{"formula": "hexagonal GaN", "case": "complex of a Mg dopant on a Ga site and H at an interstitial site, q = 0, point group Cs", "xc": "r2SCAN meta-GGA", "H-N bond distance at the defect site [angstrom]": 1.026, "H...N separation between the hydrogen of the defect and the closest acceptor it points towards [angstrom]": 2.255, "net integrated spin magnetization [μB]": 0}